SOGGA run on Zn₄Pt₃La₂Mg (P-4m2) finished: density of states within about 0.4 eV of the Fermi energy = 0.528 states/eV per atom
r²SCAN run on Sn₂Pb₃Se₄Te (Cm) finished: unit-cell parameter a = 14.54 angstrom, lattice constant b = 4.368 angstrom, cell parameter along the c axis = 10.88 angstrom
rev-vdW-DF2 run on FeNiB (Pnma), Ga substituting for B, 25% Ga finished: density of states within about 0.4 eV of the Fermi energy = 0.696 states/eV per atom, spin polarization ratio near the Fermi energy = -43.83 %, total spin moment ms of the cell = 9.31 Bohr magnetons, maximum spin magnetic moment on a single atom = 2.329 Bohr magnetons
HSE06 run on Ti₅MgN₆ (C2/m), (010) slab, 8.9 Å thick film (remark: doubtful: it includes the strain energy of another functional's geometry) finished: surface formation energy = 3.3 J m⁻²
r²SCAN+SOC run on Sn₂YCa (P4/mmm) finished: density of states within about 0.4 eV of the Fermi energy = 0.548 states/eV per atom
r²SCAN run on AlRu₂P (Cmcm), (100) slab, 7.7 Å thick film finished: work function = 4.3 eV
r²SCAN run on Ni₂Co₂Ta₇Zr (Cmm2) finished: theoretical density = 14.04 g cm⁻³, nearest-neighbor distance averaged over all atoms = 2.558 angstrom, unit-cell parameter a = 4.946 angstrom, lattice constant b = 8.723 angstrom, cell parameter along the c axis = 8.737 angstrom, mean bond length at the Ta site for 15-fold coordination = 2.993 angstrom
r²SCAN run on CdBa₂B₂O₆, (100) slab, ~8 Å thick, outermost Ba replaced by Pb finished: EA = 2.7 eV
HISS run on MoNCl₃ (P-1), 2D form, layer count 1 finished: calculated energy band gap = 3.3 eV
r²SCAN run on Pt₉TiHf₂ (P4/mmm), neutral Pt-on-Hf antisite defect, 48-atom host supercell, chemical potentials taken from the elemental phases (remark: doubtful) finished: ΔEf = 4.1 eV
PET-OMat-S (machine-learned potential) run on CrHfP (P-62m) finished: bulk modulus K = 190 GPa
PET-OMat-S (machine-learned potential) run on Li₂KSb (Pmmn) finished: cell volume per atom = 28 Å³/atom
HSE06 run on Pt₃TaCa₂Ge₄ (P-4m2), neutral vacancy on the Pt sublattice (8-fold site), calculated in a cell of 30 atoms finished: density of states within about 0.4 eV of the Fermi energy = 0.337 states/eV per atom
PBEsol run on AlPt₃Ca₂Ge₄ (P-4m2), neutral vacancy on the Ca sublattice, calculated in a cell of 30 atoms finished: density of states within about 0.4 eV of the Fermi energy = 0.458 states/eV per atom
optPBE-vdW run on In₆Au₅Sb₄ (P1) finished: density of states within about 0.4 eV of the Fermi energy = 0.396 states/eV per atom
HSE06 run on Mo₂W₂V₇ (C2/m), (100) slab, 5.4 Å thick film finished: work function = 3.4 eV
optPBE-vdW run on In₄TeSe₂S (Pm), Pb-for-In substitution (site 4 of 8), on 1 of 16 sublattice sites finished: energy of substitution = 1.0 eV
r²SCAN run on RuPt (P4/mmm) finished: E_f = 0.1 eV per atom
HSE06 run on MgPb4S4Se (C2/m) finished: minimum distance between any two atoms = 2.606 angstrom
r²SCAN+rVV10 run on WO₃ (P-42₁m), Al-for-W substitution, on 1 of 8 sublattice sites finished: total spin moment ms of the cell = 3 Bohr magnetons, maximum spin magnetic moment on a single atom = 1.150 Bohr magnetons
PBEsol run on GaIn₃PSb₃ (R3m), neutral vacancy on the Sb sublattice (next to 4 In), calculated in a cell of 32 atoms finished: density of states within about 0.4 eV of the Fermi energy = 0.177 states/eV per atom
PBEsol run on Cs₄Cl₃F (Pm-3m) finished: theoretical density = 3.568 g cm⁻³, nearest-neighbor distance averaged over all atoms = 3.368 angstrom, unit-cell parameter a = 6.737 angstrom, mean bond length at the F site for 6-fold coordination = 3.368 angstrom, mean bond length at the Cl site for 6-fold coordination = 3.368 angstrom
PBEsol run on TlFe₂S₂ (I4/mmm), (100) slab, 5.4 Å thick film (remark: doubtful) finished: magnetic moment per atom = 0.4 μB/atom
HSE06 run on ScLu₂Rb₃Po₆ (C2/m) finished: elastic Debye temperature θD = 150.5 K